geikielite (magnesium titanium trioxide), ε_[11-20] = -3%, uniaxial; PBEsol; mean ε_trans: 0.963 %
AlGaIn2Se6 (space group R3), ε_[0001] = +2.25%, uniaxial; PBEsol; mean ε_trans: -0.544 %